Calculated properties

Q: What does r2SCAN give for GaIr₂La₂ (space group C2/c, #15)?
A: The ε_1 at 633 nm is 1.3 and the ε″(633 nm) is 19.

Q: What does r2SCAN give for Mo₃KS₃ (space group P6₃/m, #176)?
A: The ε_1 at 633 nm is 13 and the ε″(633 nm) is 3.5.

Task: estimate the r2SCAN result for Pt₂YbSi (space group Pnma, #62).
Answer: ε_1 at 633 nm 3.4 and ε″(633 nm) 18

Task: estimate the r2SCAN+rVV10 result for TiSeS (space group R3m).
Answer: ε_1 at 633 nm -1.1 and ε″(633 nm) 10

Q: What does r2SCAN give for Al₄ZnY (space group Cmcm, #63)?
A: The ε_1 at 633 nm is -7.8 and the ε″(633 nm) is 29.

Task: estimate the r2SCAN result for Sn₂Mg (space group Fddd, #70).
Answer: ε_1 at 633 nm -33 and ε″(633 nm) 37

Q: What does r2SCAN give for U₃AlCs₂O₁₂ (space group R3̄m, #166)?
A: The ε_1 at 633 nm is 3.8 and the ε″(633 nm) is 0.39.

Q: What does r2SCAN give for Zn₂Ni₃Mg (space group P4/mmm, #123)?
A: The ε_1 at 633 nm is -8.5 and the ε″(633 nm) is 14.